Li7CmO6 (P1, No. 1) by r2SCAN shifted to the HSE06 gap → calculated energy difference ΔE (absorption onset minus band gap) 0.12 eV, absorption threshold for vertical transitions at α = 10 μm⁻¹ 1.57 eV, coefficient of direct absorption for 589 nm light 1.7 per μm, η_max of an ideal 0.5 μm thick solar cell (direct transitions only) 27.2 %
ZnTaNbO6 (P21212) by DFT-r2SCAN → Zn 3d electron count per atom (filled states) 9.9, band center ε_3d − E_VBM of occupied Zn states -3.82 eV, Ta 5d electron count per atom (filled states) 2.3, band center ε_5d − E_VBM of occupied Ta states -3.62 eV, Nb 4d electron count per atom (filled states) 2.5, band center ε_4d − E_VBM of occupied Nb states -3.63 eV
SrLa2SnO6 (R3, No. 146) by DFT-r2SCAN → electron effective mass for density of states calculations 0.58 m0, effective density of states in the conduction band at 300 K 1.1e+19 cm^-3, splitting between the lowest and second-lowest conduction bands 0.92 eV, hole effective mass 2.8 m0, m_h* (DOS) 6.1 m0, effective density of states at the valence band edge at 300 K 3.8e+20 cm^-3
Ba8Ag2In (C2/m, No. 12) by DFT-r2SCAN → Ba 5p electron count per atom (filled states) 6.0, barium 5p band centre (filled states only, Fermi level at zero) -14.63 eV, Ag 4d electron count per atom (filled states) 9.9, silver 4d band centre (filled states only, Fermi level at zero) -4.91 eV, In 5s electron count per atom (filled states) 1.7, indium 5s band centre (filled states only, Fermi level at zero) -4.79 eV
Pu2CuSi2 (C2/m, No. 12) by DFT-r2SCAN → saturation magnetisation μ_0M_s 1.32 T, spin polarization at the Fermi level 82 %
Sc2Pd2Ge (C2/c, No. 15) by DFT-r2SCAN → mean Sc Bader volume 11.3 Å^3, mean Pd Bader volume 21.6 Å^3, mean Ge Bader volume 22.4 Å^3
Sr2Pd6AlSi (C2/m) by DFT-r2SCAN → NN Pd–Si separation 2.37 Å, NN Pd–Al separation 2.50 Å, NN Sr–Pd separation 3.14 Å
Cu2ZnO4 (Pbcm, No. 57) by DFT-r2SCAN → mean Cu Bader volume 8.5 Å^3, mean Zn Bader volume 8.7 Å^3, mean O Bader volume 10.6 Å^3